First-principles data

Q: What does PBEsol on r2SCAN geometries give for a Ca-for-Ti substitution in TiSi2 [Fddd, #70] (remark: not checked against measurements)?
A: The dissolution energy of Ca with elemental bulk Ca and Ti as reference states is 3.57 eV.

Task: estimate the optB86b-vdW on r2SCAN geometries result for a Ge-for-Si substitution in ZrSi2 [Cmcm, #63] (lowest of the nonequivalent sites, elemental-reference or zero-vacancy-energy bounds for the rich limits, equilibrium with other compounds disregarded) (remark: not checked against measurements).
Answer: dissolution energy of Ge from bulk Ge (Zr-rich) -0.94 eV and dissolution energy of Ge from bulk Ge (Si-rich) 0.06 eV

Q: What does RPBE on rescaled r2SCAN geometries give for one C atom captured by the P monovacancy in MoP [P-6m2, #187] (6 Mo around C, vacancy creation plus C insertion, diamond and elemental P reservoirs) (remark: not checked against measurements)?
A: The solution energy without ZPE correction is 2.13 eV.

Q: What does PBEsol on r2SCAN geometries give for Cd on Mo's site in Mo3Si [Pm-3n] (remark: not checked against measurements)?
A: The dissolution energy of Cd with elemental bulk Cd and Mo as reference states is 3.34 eV.

Q: What does r2SCAN+rVV10 on rescaled r2SCAN geometries give for F trapped at a vacancy of Mo in MoN [Pnma] (F next to 2 Mo and 3 N, host N displaced off the lattice sites, including the vacancy's formation, F taken from F2 gas, removed Mo referred to the pure element) (remark: not checked against measurements; the defect's cell may have distorted, which slightly raises its energy)?
A: The solution energy without ZPE correction is 0.55 eV and the zero-point-corrected dissolution energy (zero-point term from r²SCAN) is 0.59 eV.

Task: estimate the DFT (r2SCAN) result for interstitial O in Nb4N3 [I4/mmm] (most stable site, O takes a site of N and pushes that atom out, O next to 6 Nb, host N displaced off the lattice sites, O taken from O2 gas) (remark: not checked against measurements; the lowest interstitial has a host atom off its site, which may take a high barrier to reach; in the undisturbed crystal it would dissolve less, bind to vacancies more strongly and perhaps move faster).
Answer: solution energy without ZPE correction -2.65 eV and heat of solution with zero-point correction -2.63 eV

Q: What does DFT (r2SCAN) give for a Mg-for-Al substitution in Ru2Al3 [I4/mmm, #139] (lowest-energy inequivalent site) (remark: not checked against measurements)?
A: The dissolution energy of Mg with elemental bulk Mg and Al as reference states is 1.45 eV.

Task: estimate the DFT (r2SCAN) result for a Bi-for-Al substitution in TiAl3 [I4/mmm, #139] (lowest of the nonequivalent sites, elemental-reference or zero-vacancy-energy bounds for the rich limits, equilibrium with other compounds disregarded) (remark: not checked against measurements).
Answer: dissolution energy of Bi from bulk Bi (Ti-rich) 0.84 eV and dissolution energy of Bi from bulk Bi (Al-rich) 1.42 eV

Q: What does PBEsol on r2SCAN geometries give for a Zn-for-Ru substitution in RuSi [Pm-3m, #221] (rich limits from the elemental reference phases or the onset of spontaneous vacancy formation, neglecting secondary compound phases) (remark: not checked against measurements)?
A: The dissolution energy of Zn from bulk Zn (Ru-rich) is 2.71 eV and the dissolution energy of Zn from bulk Zn (Si-rich) is 1.79 eV.

Q: What does RPBE on rescaled r2SCAN geometries give for the F interstitial in V2N [P-31m, #162] (most stable position, F coordination: 6 V + 8 N, F source: F2(g)) (remark: not checked against measurements)?
A: The solution energy without ZPE correction is 0.13 eV and the zero-point-corrected dissolution energy (zero-point term from r²SCAN) is 0.15 eV.

Q: What does PBEsol on r2SCAN geometries give for amorphous TiN with one added Au atom (seeded in the largest open-volume sites and relaxed, site-averaged) (remark: not checked against measurements; a learned potential made the glass; an estimate, as the glass settled further at some sites; the glass settled further at some sites)?
A: The solution energy referenced to bulk Au is 1.41 eV.

Task: estimate the RPBE on r2SCAN geometries result for the Cd interstitial in CoSi2 [Fm-3m, #225] (remark: not checked against measurements; it pushes an atom of Co off its site).
Answer: solution energy of Cd relative to bulk Cd 3.26 eV

Q: What does DD-PBE0 on r2SCAN geometries give for an interstitial Ge atom in hydrogenated amorphous silicon containing 10 at.% hydrogen (q = 0, ensemble mean over amorphous models, lowest-energy site in each) (remark: not checked against measurements; a learned potential made the glass)?
A: The solution energy relative to a free Ge atom is -3.93 eV.

Task: estimate the RPBE on r2SCAN geometries result for amorphous Mo2C with one added Be atom (seeded in the largest open-volume sites and relaxed, site-averaged) (remark: not checked against measurements; a learned potential made the glass).
Answer: solution energy referenced to bulk Be -0.18 eV

Task: estimate the PBEsol on r2SCAN geometries result for Li on Ni's site in NiSi2 [Fm-3m] (rich limits set by the pure elements or spontaneous vacancies, ignoring other compounds) (remark: not checked against measurements).
Answer: dissolution energy of Li from bulk Li (Ni-rich) 2.61 eV and dissolution energy of Li from bulk Li (Si-rich) 1.25 eV

Task: estimate the r2SCAN+rVV10 on r2SCAN geometries result for an extra La atom in low-density amorphous SiO2 (net charge +2, Fermi energy at midgap, cell average over ground-state sites) (remark: not checked against measurements; the glass is a bond-switching model).
Answer: solution energy referenced to bulk La -0.32 eV and solution energy relative to a free La atom -4.54 eV

Q: What does optB86b-vdW on r2SCAN geometries give for interstitial Sn in NbSi2 [P6222] (remark: not checked against measurements; it pushes an atom of Si off its site)?
A: The solution energy of Sn relative to bulk Sn is 4.39 eV.

Task: estimate the RPBE on r2SCAN geometries result for the vanadium interstitial in Ta2N [P-31m, #162] (remark: not checked against measurements).
Answer: solution energy of V relative to bulk V 6.30 eV

Task: estimate the r2SCAN+rVV10 on rescaled r2SCAN geometries result for one C atom captured by the B monovacancy in ZrB2 [P6/mmm, #191] (C adjacent to 3 B, including the cost of creating the vacancy, CH4 as C source with H2 as by-product, elemental reservoir for the removed B) (remark: not checked against measurements).
Answer: solution energy without ZPE correction 3.01 eV and zero-point-corrected dissolution energy (zero-point term from r²SCAN) 2.44 eV

Q: What does r2SCAN+rVV10 give for one H2O molecule in amorphous-phase SnO2 (at the minimum-energy site of one simulation cell, centre 2.3 Å from the closest atom of the guest-free glass, closest contact H···O = 1.38 Å) (remark: not checked against measurements; a learned potential made the glass; for the intact gas, which may also react with the glass)?
A: The solution energy (relative to the free gas, negative if bound) is -1.30 eV and the ΔZPE of dissolution is 0.10 eV.

Q: What does PBEsol on r2SCAN geometries give for Cd on N's site in TiN [Fm-3m] (rich limits set by the pure elements or spontaneous vacancies, ignoring other compounds) (remark: not checked against measurements)?
A: The dissolution energy of Cd from bulk Cd (Ti-rich) is 7.29 eV and the dissolution energy of Cd from bulk Cd (N-rich) is 9.83 eV.

Task: estimate the DFT (r2SCAN) result for a Ca-for-vanadium substitution in VN [P-6m2, #187] (rich limits from the elemental reference phases or the onset of spontaneous vacancy formation, neglecting secondary compound phases) (remark: not checked against measurements; a structure wasn't relaxed in its final electronic state).
Answer: dissolution energy of Ca from bulk Ca (V-rich) 4.76 eV and dissolution energy of Ca from bulk Ca (N-rich) 2.05 eV

Q: What does DFT (r2SCAN) give for a W-for-Nb substitution in NbAl3 [I4/mmm, #139] (rich limits from the elemental reference phases or the onset of spontaneous vacancy formation, neglecting secondary compound phases) (remark: not checked against measurements)?
A: The dissolution energy of W from bulk W (Nb-rich) is 1.07 eV and the dissolution energy of W from bulk W (Al-rich) is -0.85 eV.

Task: estimate the DFT (r2SCAN) result for a Sb-for-Al substitution in Ni2Al3 [P-3m1, #164] (lowest-energy inequivalent site) (remark: not checked against measurements).
Answer: dissolution energy of Sb with elemental bulk Sb and Al as reference states 0.87 eV

Task: estimate the DFT (r2SCAN) result for an extra Be atom in porous organosilicate glass (SiCOH) with two methyl groups to three Si (net charge +2, Fermi energy at midgap, cell average over ground-state sites) (remark: not checked against measurements; the glass is a bond-switching model).
Answer: solution energy referenced to bulk Be 2.06 eV and solution energy relative to a free Be atom -1.74 eV

Task: estimate the RPBE on r2SCAN geometries result for a Rh-for-Ni substitution in Ni2Si [Pnma, #62] (lowest of the nonequivalent sites, elemental-reference or zero-vacancy-energy bounds for the rich limits, equilibrium with other compounds disregarded) (remark: not checked against measurements).
Answer: dissolution energy of Rh from bulk Rh (Ni-rich) -0.39 eV and dissolution energy of Rh from bulk Rh (Si-rich) -1.16 eV

Q: What does optB86b-vdW on r2SCAN geometries give for a Sb-for-Ta substitution in Ta2C [P-3m1, #164] (remark: not checked against measurements)?
A: The dissolution energy of Sb with elemental bulk Sb and Ta as reference states is 3.91 eV.

Task: estimate the PBEsol on r2SCAN geometries result for a Sb-for-Si substitution in TaSi2 [P6222, #180] (rich limits from the elemental reference phases or the onset of spontaneous vacancy formation, neglecting secondary compound phases) (remark: not checked against measurements).
Answer: dissolution energy of Sb from bulk Sb (Ta-rich) 1.02 eV and dissolution energy of Sb from bulk Sb (Si-rich) 1.90 eV

Q: What does RPBE on r2SCAN geometries give for a W-for-Rh substitution in RhSi [Pnma, #62] (remark: not checked against measurements)?
A: The dissolution energy of W with elemental bulk W and Rh as reference states is 2.35 eV.

Task: estimate the DFT (r2SCAN) result for amorphous W39Si23N38 with one added Ge atom (seeded in the largest open-volume sites and relaxed, site-averaged) (remark: not checked against measurements; a learned potential made the glass; the glass settled further at some sites).
Answer: solution energy referenced to bulk Ge 0.97 eV

Task: estimate the HSE06 on r2SCAN geometries result for a single Ga interstitial in amorphous SiO2 containing one OH group for every six Si atoms (net charge +1, Fermi energy at midgap, cell average over ground-state sites) (remark: not checked against measurements; the glass is a bond-switching model).
Answer: solution energy relative to a free Ga atom -2.37 eV

Task: estimate the PBEsol on r2SCAN geometries result for a Mo-for-Ir substitution in IrO2 [P42/mnm, #136] (rich limits from the elemental reference phases or the onset of spontaneous vacancy formation, neglecting secondary compound phases) (remark: not checked against measurements).
Answer: dissolution energy of Mo from bulk Mo (Ir-rich) -3.01 eV and dissolution energy of Mo from bulk Mo (O-rich) -5.66 eV